First-principles data

1. BaPtAl₂ [R3m], (11-20) slab, 8.7 Å thick film: HSE06 (remark: doubtful) electronic density of states near the Fermi level (within about 0.2 eV) 0.421 states/eV per atom
2. Ir₆CoGa₅ [Immm], (001) slab, 19.1 Å thick film: HSE06 electronic density of states near the Fermi level (within about 0.2 eV) 0.211 states/eV per atom, spin polarisation of the electronic states near the Fermi level 1.99 %, largest local magnetic moment (spin contribution) 2.332 μB
3. CaZnIn4 [Cmcm], (110) surface, 8.6 Å film: PBEsol (remark: doubtful) electronic density of states near the Fermi level (within about 0.2 eV) 0.408 states/eV per atom
4. Au₂Cu [Pnma], (001) slab, 8.3 Å thick film: PBEsol electronic density of states near the Fermi level (within about 0.2 eV) 0.357 states/eV per atom
5. Nb₂Mo₃ [P4/mmm], (110) slab, 4.5 Å thick film: HSE06 (remark: doubtful) electronic density of states near the Fermi level (within about 0.2 eV) 1.087 states/eV per atom
6. CeCo₂Ge₂ [I4/mmm]: PBEsol+SOC electronic density of states near the Fermi level (within about 0.2 eV) 1.525 states/eV per atom, largest local magnetic moment (spin contribution) 0.370 μB, maximum magnitude of the site-projected orbital moment 0.034 μB
7. Pd₂AuCuSn₄, (10-10)-oriented film, approximately 11 Å thick, with Sb on the outermost Sn sites: optPBE-vdW electronic density of states near the Fermi level (within about 0.2 eV) 0.517 states/eV per atom
8. Ti₃Ru₂Cu [P4/mmm]: PBEsol electronic density of states near the Fermi level (within about 0.2 eV) 0.710 states/eV per atom, polycrystalline shear modulus in the Voigt-Reuss-Hill approximation 84.66 GPa, E_Hill 222.1 GPa, elastic tensor component C11 341.2 GPa, elastic tensor component C12 136.6 GPa, elastic tensor component C13 141.4 GPa
9. Sc₂NiAl₄Si₂ [I4/mmm]: HSE06 electronic density of states near the Fermi level (within about 0.2 eV) 0.292 states/eV per atom
10. Sc₅Ru₄Pt [P4/mmm], (101) slab, 6.2 Å thick film: PBEsol electronic density of states near the Fermi level (within about 0.2 eV) 0.751 states/eV per atom
11. Pt₂NiSi₄ [R-3m], (11-20) slab, 9.4 Å thick film: r2SCAN electronic density of states near the Fermi level (within about 0.2 eV) 0.401 states/eV per atom
12. V₃W₃Ge₂ [R32], (10-10) slab, 9.8 Å thick film: HSE06 electronic density of states near the Fermi level (within about 0.2 eV) 0.494 states/eV per atom
13. ordered ScIn₀.₈Ga₀.₂ [P4/mmm], (110) slab, 9.0 Å thick film: HSE06 electronic density of states near the Fermi level (within about 0.2 eV) 0.480 states/eV per atom
14. SbSe₂ [P-3m1], atomically thin sheet, N = 5 layers: r²SCAN+D3(BJ) electronic density of states near the Fermi level (within about 0.2 eV) 0.543 states/eV per atom
15. AgSn4 [P4/nbm], (101) surface, 4.4 Å film: SOGGA (remark: doubtful) electronic density of states near the Fermi level (within about 0.2 eV) 0.392 states/eV per atom
16. Mo₃CrC₄ [Imm2], (100) slab, 5.7 Å thick film: HLE17 electronic density of states near the Fermi level (within about 0.2 eV) 0.542 states/eV per atom